DFT results

SiO2 on (1-100)-oriented SiC (4H polytype), O atom (bonded to 2 Si at 1.63 to 1.65 Å with an angle of 124°; 3.1 Å from the defect's centre; 0.3 Å into the amorphous SiO2 from the interface) at interstitial H (charge -1; 1.2 Å into the amorphous SiO2 from the interface) in a stack by HSE06 ΔSCF (remark: atoms' shifts narrowly missed their lab check; one small model of the interface; its carriers may lie in a trap of the stack's own; atoms move off their sites; the H stays a proton, with its electrons on the stack's own atoms) → O 1s BE shift vs. the same atom without the defect -0.35 eV
(-111)-oriented monoclinic HfO2 after surface hydroxylation (2.3 × 10¹⁴ terminal and 2.3 × 10¹⁴ bridging OH groups/cm²), O atom (bonded to C, and to Hf of the surface; accepting an H bond from O) of intact adsorbed 2,2,6,6-tetramethyl-3,5-heptanedione (enol), adsorbed at an areal density of 0.57/nm² by r2SCAN ΔSCF on r2SCAN+rVV10 geometries (remark: not checked against measurements; at best metastable, as a reacted form is lower) → core-level O 1s binding-energy shift (relative to O bonded to C in gaseous Hthd) 0.39 eV, initial-state part of the O 1s shift (relative to O bonded to C in gaseous Hthd) 1.54 eV, final-state (screening) part of the O 1s shift (relative to O bonded to C in gaseous Hthd) -1.15 eV